DFT results

DD-RSH-CAM predicts that a N-for-Te substitution (N_Te) in CsLiHgTe2 in I-4m2 has a transition level above valence band (+1/0) of 0.14 eV, a transition level below conduction band (+1/0) of 1.82 eV, a transition level above valence band (0/-1) of 1.62 eV and a transition level below conduction band (0/-1) of 0.34 eV. RPA+ on HSE06's orbitals gives Hf migration by the interstitial mechanism in BAs (zinc-blende, charge 0) (remark: this method missed its lab check) a migration barrier (in all three dimensions) of 2.34 eV. HSE predicts that the O–Mg complex (O_As–Mg_Ga) in GaAs (remark: the host may rearrange around O_As(-1)) has a binding energy (positive if they attract) (Mg_Ga(-1) + O_As(-1) → Mg_Ga–O_As(-2)) of 0.81 eV. r²SCAN gives the (010) surface of PrRhSi2 in Cmcm (ending in Si over Pr) an outer atoms move out from slab middle (Si) of -0.15 Å.